At the PBEsol level, an isolated Cu adatom on Cu(100) with 0.25 ML N (remark: the same calculation in r2SCAN+rVV10 missed its lab check on metal adatoms; the added element's arrangement is assumed) shows an E$_{b}$ of the adatom relative to the free atom (negative = bound) of -3.058 eV.